crystal; symmetry; method; volume-normalized absorption cross section of a small nanosphere in water (400–700 nm) [μm²/μm³]; volume-normalized absorption cross section of a small nanosphere in water (700–1350 nm) [μm²/μm³]
LaMgCu₂Ga₂; P3̄m1, #164; DFT-r2SCAN; 19; 6.0
Ba2RhCu; P63/mmc; r2SCAN+rVV10; 21; 9.8
SrPdBN; P4/nmm; DFT-r2SCAN; 15; 7.7
Pd₃Se; Cmcm, #63; DFT-r2SCAN; 19; 5.3
Sr3Pd2Au2Ge4; Immm; DFT-r2SCAN; 27; 8.1
YTiPd₆; P4/mmm, #123; DFT-r2SCAN; 9.3; 2.1
SrNi₆Sn₆; Immm, #71; DFT-r2SCAN; 13; 5.9
KBaAg2Te4; I4mm; r2SCAN+rVV10; 19; 11
ScBi; P63/mmc; r2SCAN+rVV10; 13; 4.4
Zr₃TaRu₄; Pmmm, #47; DFT-r2SCAN; 9.4; 5.3
Y5ZrIr6; Cmmm; DFT-r2SCAN; 21; 4.9
Mg₂Pt₂ZnSi; Ibam, #72; DFT-r2SCAN; 22; 3.9
MgNi₄Al₃; P4/mmm, #123; DFT-r2SCAN; 22; 7.7
Sr₂Pt₇ZnP₃; I4̄m2, #119; DFT-r2SCAN; 19; 4.1
LaScAgIn; F4̄3m, #216; DFT-r2SCAN; 16; 6.6
Mn6NiGaN2; Fm-3m; DFT-r2SCAN; 14; 6.3
Ca₈Rh₃Ag₂; Cmmm, #65; DFT-r2SCAN; 35; 5.5
SrPtAuGa₂; P4/nmm, #129; DFT-r2SCAN; 25; 4.5
SrAg₆In₂; P4/mmm, #123; DFT-r2SCAN; 28; 3.8
NiPtZn₂; I4/mmm, #139; DFT-r2SCAN; 18; 5.2
MnCuZn₄; P4/mmm, #123; DFT-r2SCAN; 15; 4.4
ScAlGe; Pnma, #62; DFT-r2SCAN; 12; 4.7
Ti₄MoBi; C2/m, #12; DFT-r2SCAN; 11; 3.8
SmAuAl; Pnma, #62; DFT-r2SCAN; 22; 5.6